Computed values

According to dielectric-dependent r2SCAN hybrid on r2SCAN geometries, N substituting for Si at the 90° Si-core basal Shockley partial in silicon carbide (P6_3mc) (4H polytype, Burgers vector 1/3⟨1-100⟩, line along ⟨11-20⟩, glide plane (0001), core structure: glide set, with the single-period reconstruction, one defect per 12.3 Å of line) (remark: the same calculation in r2SCAN missed its lab check in Si; the clean core has a lower form, which was corrected for) has a binding energy to the dislocation (positive = attractive) for a mid-gap Fermi level, charge state 0 at the core and +1 in the bulk of 3.54 eV. According to r2SCAN, interstitial arsenic atom at a 90° Shockley partial dislocation in silicon (Fd-3m) (Burgers vector 1/6⟨112⟩, line along ⟨110⟩, glide plane (111), core structure: glide set, with the single-period reconstruction, one defect per 15.4 Å of line) (remark: this method missed its lab check; the clean core has a lower form, which was corrected for) has a binding energy to the dislocation in charge state 0 (positive = attractive) of 2.52 eV, a binding energy to the dislocation in charge state +1 (positive = attractive) of 2.39 eV and a binding energy to the dislocation in charge state -1 (positive = attractive) of 2.60 eV.